First-principles data

carbon (Fd-3m, no. 227), uniaxial tension along [111] superimposed on a constant hydrostatic tensile stress of 2 GPa, other stress components relaxed, stress and strain relative to the hydrostatic state
functional: DFT (r2SCAN)
distance between the C-C neighbours that the load stretches most (at 12.5% tensile strain): 1.795 Å
distance between the C-C neighbours that the load stretches most (at 13.8% tensile strain): 1.830 Å
distance between the C-C neighbours that the load stretches most (at 15% tensile strain): 1.902 Å